| formula | system | method | remark | result |
|---|---|---|---|---|
| methyl-functionalized amorphous SiO₂ (model of SiOCH) with 2.8 Si-CH₃/nm² and 1.4 OH/nm² | HfCl4 adsorbed, 1.45 nm² supercell, gas pressure 10 Pa | transition-state theory on r²SCAN+rVV10 | not checked against measurements; one patch of a glass that a learned potential made; the slab may have a lower form | log10 of the equilibrium site occupancy (fraction of sites) by the intact molecule at 250 °C, neglecting reactions -4.2 |
| hydroxylated monoclinic ZrO2(-111), with 4.5 bridging OH per nm² | 3-hexyne adsorbed, 1.33 nm² cell, gas at 10 Pa | transition-state theory on optB88-vdW//r²SCAN+rVV10 | not checked against measurements | log10 of the equilibrium site occupancy (fraction of sites) by the intact molecule at 250 °C, neglecting reactions -5.1 |
| bare (110) face of molybdenum | FC6H4NH2 adsorbed, 1.12 nm² supercell, gas pressure 10 Pa | transition-state theory on rev-vdW-DF2//r²SCAN+rVV10 | this method missed its lab check on desorption | log10 of the equilibrium site occupancy (fraction of sites) by the intact molecule at 250 °C, neglecting reactions 0.0 |
| amorphous HfO2 with 6.7 OH per nm² | tetrakis(dimethylamido)hafnium adsorbed on a full inhibitor layer of trichloro(propyl)silane (bound by Si(nPr)Cl3 + H* → SiC3H7Cl2* + HCl; 2.5 per nm²), 1.19 nm² cell, gas at 10 Pa | transition-state theory on HSE06-D3(BJ)//r²SCAN+rVV10 | not checked against measurements; one patch of a glass that a learned potential made; with estimated vibrations | log10 of the equilibrium site occupancy (fraction of sites) by the intact molecule at 250 °C, neglecting reactions -7.1 |
| bare (111) face of copper | TaCl5 adsorbed on a full inhibitor layer of aniline (bound by aniline → C6H6N* + ½ H2; 5.4 per nm²), 1.48 nm² supercell, gas pressure 10 Pa | transition-state theory on rev-vdW-DF2//r²SCAN+rVV10 | not checked against measurements; with estimated vibrations | log10 of the equilibrium site occupancy (fraction of sites) by the intact molecule at 400 °C, neglecting reactions -11.1 |
| amorphous Si₃N₄ film surface with NH₂ and NH site densities of 4.3 and 4.3 nm⁻², respectively | MoO2Cl2 adsorbed on a full inhibitor layer of acetylacetone (enol) (bound by Hacac + NH2* → C5H7O2* + NH3; 3.4 per nm²), 1.16 nm² supercell, gas pressure 10 Pa | transition-state theory on HSE06-D3(BJ)//r²SCAN+rVV10 | not checked against measurements; one patch of a glass that a learned potential made; the slab has a lower form; with estimated vibrations | log10 of the equilibrium site occupancy (fraction of sites) by the intact molecule at 400 °C, neglecting reactions -6.7 |
| TiN (100), bare | dicarbonyl(methylcyclopentadienyl)(nitrosyl)molybdenum adsorbed on a full inhibitor layer of bis(dimethylamino)dimethylsilane (bound by SiMe2(NMe2)2 → SiC4H12N* + C2H6N*; 1.1 per nm²), 1.78 nm² supercell, gas pressure 10 Pa | transition-state theory on rev-vdW-DF2//r²SCAN+rVV10 | not checked against measurements; it binds more strongly between the inhibitors; with estimated vibrations | log10 of the equilibrium site occupancy (fraction of sites) by the intact molecule at 250 °C, neglecting reactions -7.0 |
| a-Al₂O₃ with an OH site density of 7.2 sites/nm² | MoO2Cl2 adsorbed on a full inhibitor layer of 1-octanethiol (bound by OctSH + OH* → C8H17S* + H2O; 4.5 per nm²), less one molecule per cell,, 1.11 nm² supercell, gas pressure 10 Pa | transition-state theory on HSE06-D3(BJ)//r²SCAN+rVV10 | not checked against measurements; one patch of a glass that a learned potential made; the slab has a lower form; with estimated vibrations | log10 of the equilibrium site occupancy (fraction of sites) by the intact molecule at 400 °C, neglecting reactions -4.3 |
| bare (0001) face of ruthenium | HfCl4 adsorbed on a full inhibitor layer of butylphosphonic acid (bound by BuPO3H2 → PC4H10O3* + ½ H2; 5.7 per nm²), less one molecule per cell,, 1.57 nm² supercell, gas pressure 10 Pa | transition-state theory on optB88-vdW//r²SCAN+rVV10 | not checked against measurements; the reference layer relaxed to a lower form; with estimated vibrations | log10 of the equilibrium site occupancy (fraction of sites) by the intact molecule at 250 °C, neglecting reactions -8.9 |
| bare (110) face of tungsten | Mo(CO)6 adsorbed on a full inhibitor layer of hexanethiol (bound by HexSH → C6H13S* + ½ H2; 6.1 per nm²), 1.48 nm² supercell, gas pressure 10 Pa | transition-state theory on r²SCAN+rVV10 | not checked against measurements; with estimated vibrations | log10 of the equilibrium site occupancy (fraction of sites) by the intact molecule at 250 °C, neglecting reactions -10.6 |
| bare NiSi(010), in the setting Pnma, whose b is the shortest axis | HfCl4 adsorbed on a full inhibitor layer of aniline (bound by aniline → C6H6N* + H*; 2.7 per nm²), 1.13 nm² cell, gas at 10 Pa | transition-state theory on r²SCAN+rVV10 | not checked against measurements; the slab has a lower form; with estimated vibrations | log10 of the equilibrium site occupancy (fraction of sites) by the intact molecule at 250 °C, neglecting reactions -2.6 |
| bare WC(0001), ending in W | bis(ethylcyclopentadienyl)ruthenium adsorbed on a full inhibitor layer of aniline (bound by aniline → C6H6N* + ½ H2; 3.4 per nm²), 0.88 nm² cell, gas at 10 Pa | transition-state theory on rev-vdW-DF2//r²SCAN+rVV10 | not checked against measurements; crowded by its periodic images; with estimated vibrations | log10 of the equilibrium site occupancy (fraction of sites) by the intact molecule at 250 °C, neglecting reactions -6.1 |
| 2×1-reconstructed Ge(100) with both atoms of each dimer terminated by one H apiece | methylsilane adsorbed, 1.28 nm² supercell, gas pressure 10 Pa | transition-state theory on rev-vdW-DF2//r²SCAN+rVV10 | not checked against measurements | log10 of the equilibrium site occupancy (fraction of sites) by the intact molecule at 250 °C, neglecting reactions -9.2 |
| a-Ta₂O₅ with an OH site density of 4.7 sites/nm² | (ethylcyclopentadienyl)(pyrrolyl)ruthenium adsorbed, 1.27 nm² supercell, gas pressure 10 Pa | transition-state theory on optB88-vdW//r²SCAN+rVV10 | not checked against measurements; one patch of a glass that a learned potential made; the slab has a lower form | log10 of the equilibrium site occupancy (fraction of sites) by the intact molecule at 250 °C, neglecting reactions 0.0 |
| disordered RuO2 layer on Ru(0001), with 3.8 OH per nm² (a model of ruthenium's native oxide) | aniline adsorbed, 1.57 nm² cell, gas at 10 Pa | transition-state theory on rev-vdW-DF2//r²SCAN+rVV10 | not checked against measurements; its electronic state is in doubt; one patch of a glass that a learned potential made | log10 of the equilibrium site occupancy (fraction of sites) by the intact molecule at 250 °C, neglecting reactions -0.7 |
| a-TiO₂ with an OH site density of 4.1 sites/nm² | (2,4-dimethylpentadienyl)(ethylcyclopentadienyl)ruthenium adsorbed, 1.46 nm² supercell, gas pressure 10 Pa | transition-state theory on r²SCAN+rVV10 | not checked against measurements; one patch of a glass that a learned potential made | log10 of the equilibrium site occupancy (fraction of sites) by the intact molecule at 250 °C, neglecting reactions -1.4 |
| bare (111) face of platinum | HfCl4 adsorbed on a full inhibitor layer of (dimethylamino)trimethylsilane (bound by SiMe3(NMe2) → SiC5H14N* + ½ H2; 1.8 per nm²), 1.67 nm² supercell, gas pressure 10 Pa | transition-state theory on optB88-vdW//r²SCAN+rVV10 | not checked against measurements; it binds more strongly between the inhibitors; rates may be too high at low temperature; with estimated vibrations | log10 of the equilibrium site occupancy (fraction of sites) by the intact molecule at 250 °C, neglecting reactions -7.7 |
| bare (0001) face of cobalt | MoF6 adsorbed, 0.84 nm² supercell, gas pressure 10 Pa | transition-state theory on r²SCAN+rVV10 | - | log10 of the equilibrium site occupancy (fraction of sites) by the intact molecule at 250 °C, neglecting reactions 0.0 |
| wurtzite CoO(0001) with 5.7 bridging OH per nm² (a model of cobalt's native oxide), carrying the product of MoCl5 → MoCl4* + Cl* | H2 adsorbed, 1.40 nm² cell, gas at 10 Pa | transition-state theory on r²SCAN+rVV10 | not checked against measurements; the precursor's own reaction is doubtful | log10 of the equilibrium site occupancy (fraction of sites) by the intact molecule at 250 °C, neglecting reactions -8.7 |
| amorphous MoO3 with 4.1 OH per nm² (a model of molybdenum's native oxide) | HfCl4 adsorbed, 1.46 nm² cell, gas at 10 Pa | transition-state theory on rev-vdW-DF2//r²SCAN+rVV10 | not checked against measurements; one patch of a glass that a learned potential made | log10 of the equilibrium site occupancy (fraction of sites) by the intact molecule at 250 °C, neglecting reactions -6.2 |
| bare C54-TiSi2(001) | HfCl4 adsorbed, 1.57 nm² cell, gas at 10 Pa | transition-state theory on r²SCAN+rVV10 | not checked against measurements; the slab has a lower form | log10 of the equilibrium site occupancy (fraction of sites) by the intact molecule at 250 °C, neglecting reactions 0.0 |